Task: estimate the r2SCAN result for orthorhombic Ba₃BiGe₂ [Pmc2₁].
Answer: 5p orbital population per Ba atom (occupied states) 6.0, occupied Ba 5p band centre relative to EF -13.97 eV, 4s orbital population per Ge atom (occupied states) 1.6, occupied Ge 4s band centre relative to EF -7.85 eV, 4p orbital population per Ge atom (occupied states) 3.5 and 6s orbital population per Bi atom (occupied states) 1.9

Task: estimate the r2SCAN result for LaPt3Ge [Cmcm].
Answer: 5d orbital population per La atom (occupied states) 2.0, occupied La 5d band centre relative to EF -3.47 eV, 4f orbital population per La atom (occupied states) 0.2, occupied La 4f band centre relative to EF -2.52 eV, 5d orbital population per Pt atom (occupied states) 9.0 and occupied Pt 5d band centre relative to EF -3.66 eV

Task: estimate the r2SCAN result for monoclinic La₂N₃Ta [C2/c].
Answer: 2p orbital population per N atom (occupied states) 4.0 and occupied N 2p band centre relative to EF -3.92 eV

Q: What does r²SCAN+rVV10 give for Fr3SiTe3 [C2/m]?
A: The 3p orbital population per Si atom (occupied states) is 2.5, the 5s orbital population per Te atom (occupied states) is 1.8, the normalized first moment of the occupied Te 5s projected density of states about the VBM is -9.94 eV, the 5p orbital population per Te atom (occupied states) is 4.9 and the normalized first moment of the occupied Te 5p projected density of states about the VBM is -1.15 eV.

Q: What does r2SCAN give for trigonal AcBiO₆Ti [P-31c]?
A: The 6s orbital population per Bi atom (occupied states) is 1.0, the normalized first moment of the occupied Bi 6s projected density of states about the VBM is -8.05 eV, the 6p orbital population per Bi atom (occupied states) is 1.1, the normalized first moment of the occupied Bi 6p projected density of states about the VBM is -3.66 eV, the 6d orbital population per Ac atom (occupied states) is 0.9 and the normalized first moment of the occupied Ac 6d projected density of states about the VBM is -2.17 eV.

Task: estimate the r²SCAN+U result for A-site-ordered perovskite Cu₃Mn₄O₁₂Y [Im-3].
Answer: 4d orbital population per Y atom (occupied states) 1.1, occupied Y 4d band centre relative to EF -4.35 eV, 3d orbital population per Cu atom (occupied states) 9.2, occupied Cu 3d band centre relative to EF -2.70 eV, 3d orbital population per Mn atom (occupied states) 4.8 and occupied Mn 3d band centre relative to EF -4.99 eV

Q: What does r²SCAN+rVV10 give for trigonal GeInSe₃ [P-31m]?
A: The 5s orbital population per In atom (occupied states) is 1.0, the normalized first moment of the occupied In 5s projected density of states about the VBM is -5.51 eV, the 5p orbital population per In atom (occupied states) is 1.6, the 4s orbital population per Ge atom (occupied states) is 1.3, the normalized first moment of the occupied Ge 4s projected density of states about the VBM is -9.15 eV and the 4p orbital population per Ge atom (occupied states) is 2.4.

Q: What does r2SCAN give for ZrPdIn2 [Cmcm]?
A: The 4d orbital population per Zr atom (occupied states) is 3.0, the occupied Zr 4d band centre relative to EF is -2.01 eV, the 4d orbital population per Pd atom (occupied states) is 9.3, the occupied Pd 4d band centre relative to EF is -3.81 eV, the 5s orbital population per In atom (occupied states) is 1.0 and the occupied In 5s band centre relative to EF is -6.56 eV.